PBEsol run on orthorhombic NbRe [Cmmm], dilute Co impurity finished: heat of solution of Co = 0.72 eV, heat of solution of Co at saturation = 0.90 eV, change of volume by one atom of Co = -2.9 Å³
an optimally tuned hybrid (PBE-based, with a spin-orbit correction) run on orthorhombic InS finished: calculated excess of the least direct gap over the band gap, by the optimally tuned hybrid = 0.59 eV
r2SCANh run on tetragonal LiLa20Ag3S32 [I-4] finished: volume = 23.7 Å³ per atom
r²SCAN run on monoclinic YPd8Au2(112) surface [C2/m] finished: surface energy = 1.35 J/m²
r²SCAN run on orthorhombic HfAu4 [Pnma] finished: density = 17.99 g/cm³, energy above competing phases = -29 meV/atom, cohesive energy = 4.44 eV/atom, states at Fermi level = 0.31 per eV per atom
r²SCAN run on rhombohedral LiBiGe3Te5 [R3m] finished: bulk modulus = 31 GPa
RPA, on RPBE's structures run on rhombohedral HfNbC2(10-14) surface [R-3m] finished: adsorption energy of CO in the RPA = -0.54 eV
r²SCAN run on triclinic TmMoO4(010) surface [P-1] finished: surface energy = 1.03 J/m²